Calculated properties

HISS run on V_O+NH near the interface of amorphous HfO2 on amorphous In2O3, 2.4 Å into the amorphous In2O3 from interface 1 (remark: one site in one model; shallow levels aren't counted; the passivant doesn't stay bonded at the defect; includes a wider rearrangement of the stack; its depth differs with its charge) finished: lowest-formation-energy charge state with the Fermi level at the valence band edge of amorphous In2O3 = 4 e, q(E_F = E_CBM), a-In2O3 = 0.00 e